DFT results

When PbSe (Fm-3m) is measured, the electron affinity is 4.2 eV.
Q: What does WC give for the (001) surface of rock-salt PbSe (space group Fm-3m) (12.3 Å film)?
A: The electron affinity (EA) is 3.64 eV.

Q: What does DFT-HSE06 give for a (11-20) slab of Al3P2As (space group P3m1, No. 156) (9.8 Å thick layer)?
A: The electron affinity (EA) is 4.50 eV.